crystal; space group; system; method; result; experiment
HfZrSe4; P2/c; -; rSCAN; calculated direct gap Eg,dir 0.870 eV; -
CdIn2S4 (cadmium thioindate); I-4; -; DFT-HSE06; calculated energy gap 2.59 eV; CdIn2S4 (spinel, Fd-3m): band gap = 2.3 eV
zinc-blende GaN; F-43m; neutral H interstitial, 32-atom cell; DFT-PBE; largest displacement of a host atom 0.252 Å; -
MgBe3O4(010) slab; Cm; d_slab = 5.7 Å; DFT-PBE; conduction band minimum below the vacuum level 1.96 eV; -
WC-type niobium mononitride(11-20) slab; P-6m2; d_slab = 5.9 Å; PET-MAD-S 1.6 (machine-learned potential); surface energy σ 3.24 J/m²; -
AuAgI2(11-20) slab; R3m; d_slab = 4.6 Å; PBE0@PBE; calculated direct gap Eg,dir 3.257 eV; -
Ge3Si3N8; P-6; neutral O interstitial defect (O_i), 28-atom supercell; HSE06@PBE; "calculated maximum bandgap in the neighbourhood of the Fermi energy 4.666 eV; calculated HOMO-LUMO gap 4.666 eV"; -
BiSbSe3; R3m; -; SevenNet-l3i5+D3(BJ) (machine-learned potential); "Hill shear modulus 17.72 GPa; E_VRH 46.11 GPa; elastic stiffness c11 73.64 GPa; elastic stiffness c12 30.25 GPa; elastic stiffness c13 28.48 GPa; elastic stiffness c33 41.72 GPa"; -
Mo6SbS8; R-3; neutral Sb antisite on the S site (SbS) (next to 3 Mo and 1 Sb), 30-atom supercell; DFT-PBEsol; DOS within ~0.4 eV of EF 0.466 states/eV per atom; -
NiTiCl6; R3; sheet, 2 layers; PBE+D3(BJ); magnetization M 0.25 μ_B/atom; -
Zr2CN(11-20) slab; R-3m; d_slab = 8.2 Å; DFT-PBEsol; surface energy σ 3.18 J/m²; -
rutile-type ZrO2; P42/mnm; under +1% of biaxial strain in the (001) plane; DFT-PBEsol; "a-axis length 4.902 Å; unit cell dimension c 3.223 Å"; -